Crystal & System & Theory & Remark & Bader charge of Si (ground state) [e] & Bader charge of Si (with the core hole, counting its charge) [e] \\
\hline
bare Si$_{0.5}$Ge$_{0.5}$(100) in the p(2×2) buckled-dimer reconstruction & surface Si atom (bonded to 3 Ge, and to O of the adsorbate; 1.6 Å below the adsorbate-free surface's top heavy atom) beside reacted N2O (split into N2 (with no bond to the surface) and O (on Si)), areal coverage of 0.82 per square nanometer & r2SCAN on r2SCAN+rVV10 geometries & one random arrangement of the alloy; other products may be lower & 1.06 & 0.36 \\